PBEsol run on orthorhombic B4 Ca2 Ni1 Rh4 (space group Fmmm, orthorhombic), hafnium substitutional on calcium, site fraction 1/8 finished: substitution energy = 0.5 eV
WC run on Pt, (111) slab, thickness ~9 Å, Co replacing the outermost Pt atoms finished: net moment = 1.2 μB per atom